We ran DFT-LDA on Cs2SnBr4Cl2 (I4/mmm) and found that its average electron effective mass is 0.31 mₑ.